Computed values

| Compound | Symmetry | Case | Method | Electronic band gap used (HSE06 hybrid functional, spin-orbit effects included) [eV] |
|---|---|---|---|---|
| LaP | P63/mmc | temperature: 900, bands: hse06, carriers: electrons, doping: 19 | r2SCAN's bands fitted to HSE06's (with spin-orbit coupling) | 0.19 |
| Ag3Sn5P6 | I-43m | temperature: 600, bands: hse06, carriers: holes, doping: 19 | r2SCAN's bands fitted to HSE06's (with spin-orbit coupling) | 0.96 |
| Sr₂Sn | Pnma, #62 | temperature: 600, bands: hse06, carriers: electrons, doping: 19 | r2SCAN's bands fitted to HSE06's (with spin-orbit coupling) | 0.57 |
| Rb2GaAlSn4 | P21 | - | r2SCAN's bands fitted to HSE06's (with spin-orbit coupling) | 0.76 |
| Te₇Se₂ | P2/c, #13 | temperature: 300, bands: hse06, carriers: holes, doping: 19 | r2SCAN's bands fitted to HSE06's (with spin-orbit coupling) | 1.11 |
| CuHgZnInTe₄ | I4̄, #82 | temperature: 900, bands: hse06, carriers: holes, doping: 19 | r2SCAN's bands fitted to HSE06's (with spin-orbit coupling) | 0.75 |
| Cu₂HgSiTe₄ | I4̄2m, #121 | temperature: 600, bands: hse06, carriers: holes, doping: 19 | r2SCAN's bands fitted to HSE06's (with spin-orbit coupling) | 0.76 |
| KInSb₄ | C2, #5 | temperature: 600, bands: hse06, carriers: electrons, doping: 19 | r2SCAN's bands fitted to HSE06's (with spin-orbit coupling) | 1.38 |
| MgCdZn2Sb4 | P21 | temperature: 900, bands: hse06, carriers: holes, doping: 19 | r2SCAN's bands fitted to HSE06's (with spin-orbit coupling) | 0.67 |
| LiAlGe₆ | P1̄, #2 | temperature: 900, bands: hse06, carriers: holes, doping: 19 | r2SCAN's bands fitted to HSE06's (with spin-orbit coupling) | 0.50 |
| ScSeS | P1̄, #2 | - | r2SCAN's bands fitted to HSE06's (with spin-orbit coupling) | 1.94 |
| MgCd₃Sb₄ | Pc, #7 | temperature: 600, bands: hse06, carriers: holes, doping: 19 | r2SCAN's bands fitted to HSE06's (with spin-orbit coupling) | 0.60 |
| Sn₃As₄ | P4̄3m, #215 | temperature: 900, bands: hse06, carriers: holes, doping: 19 | r2SCAN's bands fitted to HSE06's (with spin-orbit coupling) | 1.02 |
| CaPo | P6₃/mmc, #194 | temperature: 900, bands: hse06, carriers: electrons, doping: 19 | r2SCAN's bands fitted to HSE06's (with spin-orbit coupling) | 1.34 |
| AuScS₂ | R3̄m, #166 | temperature: 600, bands: hse06, carriers: holes, doping: 19 | r2SCAN's bands fitted to HSE06's (with spin-orbit coupling) | 2.00 |
| BaSn₃S₄ | Pm, #6 | - | r2SCAN's bands fitted to HSE06's (with spin-orbit coupling) | 1.20 |